Computed values

Within PBE+U, triclinic chromium tungsten molybdenum oxide CrWMo2O12 (P1) (remark: doubtful: the cell and its end members may not have kept one structure) is found to have an energy of mixing from WMoO6 and CrMoO6 in the P21 structure of 30.16 meV/atom.